When NbBiC2 (space group P6_3mc) (1 GPa) is calculated with PBE+D3(BJ), the average volume per atom is 18.1 Å3/atom. We ran revTPSS on CrTiCSi (space group R3m) (6 GPa) and found that its near-Fermi-level density of states (DOS, window half-width ≈ 0.2 eV) is 0.932 states/eV per atom and its average electron speed at the Fermi level is 2.351 10⁵ m/s. We ran GGA-PBEsol on MnCo3 (space group P4/mmm) (+2% biaxial strain in the (001) plane, other dimensions held) and found that its average distance from each atom to its closest neighbor is 2.450 angstrom, its distance from cobalt to the closest atom in its first coordination shell is 2.438 angstrom and its maximum distance from Co to its first-shell neighbors is 2.486 angstrom. We ran GGA-PBEsol on Ag2TiLi (space group Fm-3m) (in the LiTiPt2 lattice) and found that its average distance from each atom to its closest neighbor is 2.632 angstrom and its average Ag-site bond length (8 nearest neighbors) is 2.632 angstrom. When In2GaAlO6 (space group R3) (-1.5% uniaxial strain along [1-100]) is calculated with MACE-MPA-0 (machine-learned potential), the E_strain is 1.877 meV/atom and the uniaxial stress (tension positive) is -3.658 GPa. We ran GGA-PBE on Ga2AlAs2Bi (space group I-4m2) and found that its softest optical mode frequency at q = 0 (negative if unstable) is 42.75 cm^-1. We ran PBE0 on AlGaInP3 (space group C222_1) (remark: doubtful: it includes the strain energy of another functional's geometry) and found that its E − E(Imm2 ordering) is 0.546 meV/atom. When TiSiGeNbO8 (space group I-4m2) is calculated with MACE-MPA-0 (machine-learned potential), the c44 is 59.14 GPa, the Poisson's ratio (Voigt–Reuss–Hill average) is 0.331, the vL (polycrystal) is 7.833 km/s, the polycrystalline transverse sound velocity is 3.941 km/s and the Debye temperature from elastic constants is 594.1 K. We ran GGA-PBE on Ni4Ir2FeGe (space group P4/mmm) (under biaxial strain of -1% in the (100) plane) and found that its calculated energy band gap is 0.00 eV. When ordered Hf0.5Zr0.5GeO4 (space group I-4) (under biaxial strain of -2% in the (001) plane) is calculated with GGA-PBE, the perpendicular strain ε⊥ along the (001) normal is 1.843 %. When MoCrN2 (space group P4/mmm) is calculated with SevenNet-l3i5 (machine-learned potential), the average volume per atom is 9.5 Å3/atom. We ran SevenNet-l3i5 (machine-learned potential) on NbTa2P3 (space group P-62m) (remark: without LO-TO splitting) and found that its highest phonon wavenumber at q = 0 (without LO–TO splitting) is 362 cm^-1.